{"formula": "gaseous PH2(NH2)", "case": "name: aminophosphine", "xc": "binary-encounter-Bethe (BEB) theory on G0W0 levels//ωB97X-D3(BJ)", "remark": "not checked against measurements", "70 eV total electron ionisation (EI) cross-section [Å²]": 7.38, "100 eV total electron ionisation (EI) cross-section [Å²]": 7.01, "200 eV total electron ionisation (EI) cross-section [Å²]": 5.38, "500 eV total electron ionisation (EI) cross-section [Å²]": 3.07, "1000 eV total electron ionisation (EI) cross-section [Å²]": 1.84}
{"formula": "gas-phase reaction MoCl₃F₂ + HF → MoCl₂F₃ + HCl", "xc": "CCSD(T)//ωB97X-D3(BJ)", "remark": "the same calculation in ωB97M-V missed its lab check on activation energies; the saddle lies below the separated products; its basis overbinds saddles with such heavy atoms, so the barrier is probably too low", "ΔH‡ (298 K, doublet path, vs. separated reactants) [kJ mol⁻¹]": -3.5}
{"formula": "monoclinic HfO₂", "case": "sulfur atom occupying an oxygen lattice site adjacent to a titanium atom occupying a hafnium lattice site, charge -1, spin 1/2, on the O site with 3 Hf at a mean 2.08 Å, about C1 symmetry, nucleus: O with 1 Ti at 2.02 Å and 3 Hf at 2.10 to 2.20 Å, 2.02 Å from the atom with the most spin", "xc": "PBEsol on HSE06 geometries", "¹⁷O isotropic hyperfine coupling constant [MHz]": 3.01, "anisotropic part b of the ¹⁷O hyperfine interaction (A∥ = a_iso + 2b) [MHz]": -2.74, "net spin within the atom's Voronoi cell [electrons]": 0.027}
{"formula": "Si₂CN₄", "sg": "#41", "case": "silver atom occupying a carbon lattice site", "xc": "DD-RSH-CAM", "zero-phonon line for hole capture in charge state -2 [eV]": 3.90, "Franck–Condon relaxation energy on hole trapping by the -2 charge state [eV]": 0.99, "mean phonon energy of the q → q + 1 hole-capture transition with q = -2 [meV]": 89, "classical activation energy for non-radiative capture of a hole by the defect with charge -2 [eV]": 2.13, "luminescence band maximum for radiative capture of a hole by the defect with charge -2 [eV]": 2.91, "photoluminescence linewidth at 300 K for recombination of a valence-band hole with the defect in charge state -2 [eV]": 0.72}
{"formula": "GaN", "case": "aluminum atom occupying a gallium lattice site adjacent to a nitrogen vacancy, spin-polarized, total moment 0 μB at charge state +3 and 1 μB at charge state +2", "xc": "HISS", "remark": "one charge is never the lowest (negative U); the pair isn't bound at some charges; from an extrapolated curve; such barriers missed their lab check, and real ones can be far lower", "classical barrier for electron capture at charge state +3 (configuration-coordinate diagram) [eV]": 1.16}
{"formula": "a free-standing (100) film of 6 cation layers cut from polar orthorhombic (Pca21) Hf0.5Zr0.5O2", "case": "polar axis c, Hf and Zr in alternate planes, 1×2 cell, bare, doped with 1 La for Hf and 1 F for O per 51 Å² cell, dopants in the middle layers", "xc": "r²SCAN+rVV10", "remark": "not checked against measurements; the k-mesh can miss a band edge", "surface ionization energy, face with the higher undoped-film vacuum level [eV]": 7.49, "IE at the face with the lower vacuum level in the undoped film [eV]": 7.65, "electron affinity on the side that had the higher vacuum level in the undoped film [eV]": 3.35, "electron affinity on the side that had the lower vacuum level in the undoped film [eV]": 3.50, "calculated energy band gap (counting any surface states) [eV]": 4.14}
{"formula": "HfB2", "sg": "P6/mmm", "case": "Cl migration by the interstitial mechanism, in the slowest direction, within the (001) plane", "xc": "PBEsol + harmonic transition-state theory on rescaled r²SCAN geometries and vibrations", "remark": "not checked against measurements; most of the impurity would be trapped at vacancies, so a measured diffusivity would be lower", "log10 of the diffusion coefficient in m²/s at 100 °C": -20.3, "log10 of the diffusion coefficient in m²/s at 400 °C": -14.4, "log10 of the diffusion coefficient in m²/s at 800 °C": -11.7, "apparent activation energy of the diffusion coefficient at 400 °C [eV]": 0.98, "base-10 logarithm of the Arrhenius prefactor for diffusion in m²/s at 400 °C": -7.1}
{"formula": "c-BN", "case": "nitrogen antisite on the boron site, charge +1, C3v symmetry, atom: the defect's N, with 3 N as neighbours", "xc": "RPBE at r²SCAN's lattice", "largest wavenumber from the one-atom partial Hessian (rest of the lattice frozen) [1/cm]": 830}
{"formula": "gas-phase reaction TaH(CH₃O)₄ + H₂ → TaH₂(CH₃O)₃ + CH₃OH", "xc": "ωB97M-V//ωB97X-D3(BJ)", "remark": "this method missed its lab check on activation energies; the saddle lies below the separated products", "ΔH‡ (298 K, singlet path, vs. separated reactants) [kJ mol⁻¹]": 120.7}
{"formula": "the reaction CH2N* → CH2* + N* on Pt(111)", "xc": "rev-vdW-DF2", "remark": "this method missed its lab check", "E_a from the adsorbed reactant [eV]": 1.80}
{"formula": "Si(100)-(2×1), with one H on each dimer atom", "case": "etch step F2(g) → F (on the site's neighbour Si) + F (on the site's neighbour Si), with the surface's Si-Si and Si-Si parted (the first reaction of F2 near the C-Si back bond of (*Si)2(*SiH)CH; C in place of the reacting Si atom), 1.18 nm² cell", "xc": "r²SCAN+rVV10", "remark": "its k-points omit Γ, so the gap may be too wide", "HOMO level of the slab before the etch step (E_vac = 0) [eV]": -5.20, "E_LUMO − E_vac of the slab before reaction [eV]": -3.55}
{"formula": "surface reaction CH₃CH(CH₃)OH_ads → CH₃CH(CH₃)O_ads + H_ads on Mo(110) with 8.0 × 10¹⁴ cm⁻² of preadsorbed Cl", "case": "cell cross-section 1.12 nm^2", "xc": "harmonic transition-state theory on RPBE//rev-vdW-DF2", "remark": "the layer rearranges into a higher form than its reference, and a lower one may exist; may be too fast, as any rise to the separated fragments isn't counted; the reactant is unbound in this method, so this means little", "log10 k_f(200 °C) in s⁻¹": 4.3, "log10 k_f(300 °C) in s⁻¹": 5.8, "log10 k_f(400 °C) in s⁻¹": 6.9}
{"formula": "amorphous indium gallium zinc oxide with an atomic ratio of In:Ga:Zn = 2:3:1", "case": "O atom (bonded to 1 In and 2 Ga at 1.85 to 2.08 Å), pristine structure from quench run 3", "xc": "HSE06 on r²SCAN geometries", "remark": "such values missed their lab check; a learned potential made the glass", "¹⁷O NMR quadrupolar coupling parameter C_Q [MHz]": 4.84}
{"formula": "PH₃ adsorbed at the bare (110) facet of GaP", "case": "adsorbed as the whole molecule, 0.80 per square nanometre", "xc": "RPBE-D3//r²SCAN+rVV10", "remark": "the same calculation in r2SCAN+rVV10 missed its lab check", "electronic adsorption energy ΔE_ads, exothermic negative [eV]": -0.69}
{"formula": "buckled-dimer Si₀.₅Ge₀.₅(100)p(2×2) surface without adsorbates", "case": "surface Ge atom (bonded to 2 Ge and Si, and to O and Ru of the adsorbate; 2.7 Å below the adsorbate-free surface's top heavy atom) beside reacted RuO4 (split into ORu (on Ge and Si), 2 × O (on Ge and Si) and O (on Si)), areal coverage of 0.82 per square nanometer", "xc": "PBEsol ΔSCF on r²SCAN+rVV10 geometries", "remark": "its lab check passed, but had no case like this; one random arrangement of the alloy; a 3p hole stands in for the 3d one; other products may be lower", "Ge 3d5/2 core-level binding energy (CLBE, from the surface's pre-adsorption vacuum level, aligned to one measured peak) [eV]": 34.44, "XPS chemical shift of Ge 3d5/2 from the substrate component [eV]": 0.52}
{"formula": "InGaZnO₄", "sg": "#10", "case": "aluminum atom occupying a gallium lattice site adjacent to a lithium atom occupying a zinc lattice site, ordered cation arrangement, net magnetization 2 μB (q = +1), 1 μB (q = 0)", "xc": "HISS + one-dimensional multiphonon theory with HSE06 coupling", "remark": "the pair isn't bound at some charges; the carrier changes its orbital on the way; from an extrapolated curve; other routes probably dominate; such values missed their lab check badly, and real capture can be far faster", "σ_n(T = 300 K) for direct multiphonon capture of an electron at a defect of charge +1 [cm²]": 1.8e-23}